DFT results

Task: estimate the r²SCAN result for CaIrBO5 in P-1.
Answer: mean Bader charge (Ca) 1.62 e, mean Bader charge (Ir) 2.06 e, mean Bader charge (B) 2.42 e and mean Bader charge (O) -1.22 e

Task: estimate the r2SCAN+rVV10 result for Bi4In2S9 in #165.
Answer: mean Bader charge (Bi) 1.41 e, mean Bader charge (In) 1.46 e and mean Bader charge (S) -0.95 e

Task: estimate the r2SCAN+rVV10 result for C12H8F2N2 in #14.
Answer: mean Bader charge (C) 0.14 e, mean Bader charge (H) 0.08 e, mean Bader charge (N) -0.51 e and mean Bader charge (F) -0.69 e

Q: What does r2SCAN+U give for CuMgO4Pt in #74?
A: The mean Bader charge (Cu) is 1.21 e, the mean Bader charge (Mg) is 1.75 e, the mean Bader charge (Pt) is 1.61 e and the mean Bader charge (O) is -1.14 e.

Q: What does r²SCAN give for CsNaO5Si2 in #33?
A: The mean Bader charge (Cs) is 0.88 e, the mean Bader charge (Na) is 0.89 e, the mean Bader charge (Si) is 3.32 e and the mean Bader charge (O) is -1.68 e.

Task: estimate the r2SCAN+rVV10 result for CsKRbSb in #164.
Answer: mean Bader charge (Cs) 0.63 e, mean Bader charge (Rb) 0.67 e, mean Bader charge (K) 0.70 e and mean Bader charge (Sb) -2.00 e

Task: estimate the r²SCAN result for RbLu(SeO3)2 in P63mc.
Answer: mean Bader charge (Rb) 0.89 e, mean Bader charge (Lu) 2.28 e, mean Bader charge (Se) 2.09 e and mean Bader charge (O) -1.22 e

Q: What does r²SCAN give for Au4Ca2MgSi3 in #115?
A: The mean Bader charge (Ca) is 1.45 e, the mean Bader charge (Mg) is 1.57 e, the mean Bader charge (Au) is -1.33 e and the mean Bader charge (Si) is 0.28 e.

Task: estimate the r²SCAN result for B15BaK7Lu2O30 in #155.
Answer: mean Bader charge (K) 0.88 e, mean Bader charge (Ba) 1.66 e, mean Bader charge (Lu) 2.30 e, mean Bader charge (B) 2.41 e and mean Bader charge (O) -1.62 e

Task: estimate the r²SCAN result for MnNi5Zn2 in #139.
Answer: mean Bader charge (Mn) 0.69 e, mean Bader charge (Ni) -0.22 e and mean Bader charge (Zn) 0.20 e

Q: What does r²SCAN give for BiCu2Y5 in #140?
A: The mean Bader charge (Y) is 1.33 e, the mean Bader charge (Cu) is -2.12 e and the mean Bader charge (Bi) is -2.14 e.

Q: What does r²SCAN give for In7K2Sr in #63?
A: The mean Bader charge (K) is 0.73 e, the mean Bader charge (Sr) is 1.36 e and the mean Bader charge (In) is -0.40 e.

Task: estimate the r²SCAN result for B2C2Mg in #64.
Answer: mean Bader charge (Mg) 1.70 e, mean Bader charge (B) 1.82 e and mean Bader charge (C) -2.67 e

Q: What does r2SCAN+rVV10 give for Br8I2KU in #2?
A: The mean Bader charge (K) is 0.86 e, the mean Bader charge (U) is 2.26 e, the mean Bader charge (I) is 0.21 e and the mean Bader charge (Br) is -0.44 e.

Task: estimate the r²SCAN result for Zr2VPtN in P4/mmm.
Answer: mean Bader charge (Zr) 1.73 e, mean Bader charge (V) 0.97 e, mean Bader charge (Pt) -2.46 e and mean Bader charge (N) -1.98 e

Q: What does r²SCAN give for Au6Mn2Pt in #12?
A: The mean Bader charge (Mn) is 1.07 e, the mean Bader charge (Pt) is -0.50 e and the mean Bader charge (Au) is -0.27 e.

Q: What does r2SCAN+U give for NiO7P2Zn in #2?
A: The mean Bader charge (Zn) is 1.47 e, the mean Bader charge (Ni) is 1.43 e, the mean Bader charge (P) is 3.90 e and the mean Bader charge (O) is -1.53 e.

Q: What does r²SCAN give for Mg2P3Ru5 in #36?
A: The mean Bader charge (Mg) is 1.64 e, the mean Bader charge (Ru) is -0.34 e and the mean Bader charge (P) is -0.53 e.

Task: estimate the r²SCAN result for Ga3Ge2Y3Zn in #189.
Answer: mean Bader charge (Y) 1.57 e, mean Bader charge (Zn) -0.45 e, mean Bader charge (Ga) -0.42 e and mean Bader charge (Ge) -1.50 e

Task: estimate the r²SCAN result for NSbTi3 in #63.
Answer: mean Bader charge (Ti) 1.19 e, mean Bader charge (Sb) -1.61 e and mean Bader charge (N) -1.96 e

Q: What does r²SCAN give for La3PdRh in #2?
A: The mean Bader charge (La) is 1.07 e, the mean Bader charge (Rh) is -1.68 e and the mean Bader charge (Pd) is -1.52 e.

Task: estimate the r2SCAN+rVV10 result for C13H15Cl4NO4 in #4.
Answer: mean Bader charge (C) 0.37 e, mean Bader charge (H) 0.13 e, mean Bader charge (O) -1.23 e, mean Bader charge (N) -1.18 e and mean Bader charge (Cl) -0.18 e

Q: What does r2SCAN+rVV10 give for SnS in Fddd?
A: The mean Bader charge (Sn) is 1.05 e and the mean Bader charge (S) is -1.05 e.

Task: estimate the r²SCAN result for La6Pt3Te in #11.
Answer: mean Bader charge (La) 1.30 e, mean Bader charge (Pt) -2.12 e and mean Bader charge (Te) -1.42 e